Simulation summary

α-AlF₃(112̄0), reaction Al(NMe2)* + F* + Ga(NMe2)3(g) → Al(NMe2)2* + GaF(NMe2)2(g) at a top Al atom (originally bonded to 5 F), in-plane supercell area: 1.39 nm2
functional: ωB97M-V//r2SCAN+rVV10
remark: not checked against measurements; a state may be metastable
energy change on ligand uptake: 0.19 eV